Within HSE06@PBE, SnPbCd2Zn4Te8 in Pm (+2.4% biaxial strain in the (010) plane) is found to have a computed band gap of 1.36 eV.
ZnMn2Se4 in Fd-3m (+1.5% uniaxial strain along [001], other dimensions held) was studied in GGA-PBE, where its computed band gap equals 0.00 eV.
Si7Ge in P-43m (+2.4% biaxial strain in the (001) plane) was studied in HSE06@PBE, where its computed band gap equals 0.69 eV.
Within PBEsol+D3(BJ), BaI2 in P-3m1 is found to have a computed band gap of 3.15 eV.
matlockite-type BaFCl (-0.5% uniaxial strain along [110]) was studied in LDA, where its computed band gap equals 5.15 eV.
Ga2AlP3 in I-4m2 (-1.6% biaxial strain in the (001) plane) was studied in HSE06@PBE, where its computed band gap equals 2.18 eV.
Within WC, SnCdS2 in R-3m (on the lattice of PbCdS2) is found to have a computed band gap of 0.24 eV.
Within r²SCAN, FeB3N4 in P-6m2 is found to have a computed band gap of 0.00 eV.